- net deposition reaction MoBr₄ (g) + 4 SiH₃CH₃ (g) -> MoSi₂ (s) + 2 SiBr₂ (g) + 6 H₂ (g) + 4 CH₃ (g): ωB97M(2) with measured sublimation enthalpies and rev-vdW-DF2's formation energy of the solid (remark: the same calculation in ωB97M-V missed its lab check) ΔH_298K for the reaction 6.84 eV
- reaction 4 AlH3(N(CH3)3)(g) + RuOF4(g) → Ru(s) + 4 AlF(g) + 4 N(CH3)3(g) + 5 H2(g) + H2O(g): ωB97M-V with measured sublimation enthalpies (remark: this method missed its lab check) ΔH_298K for the reaction -6.02 eV
- reaction Rh(acac)(cod)(g) + 11 O2(g) → Rh(s) + 11 CO2(g) + 2 CO(g) + 19/2 H2(g), acac: acetylacetonate, cod: 1,5-cyclooctadiene: CCSD(T) with measured sublimation enthalpies ΔH_298K for the reaction -44.53 eV
- reaction IrCl(CO)3(g) + 1/4 N2H4(g) → Ir(s) + 3 CO(g) + 1/4 N2(g) + HCl(g): ωB97M-V with measured sublimation enthalpies (remark: this method missed its lab check) ΔH_298K for the reaction 0.85 eV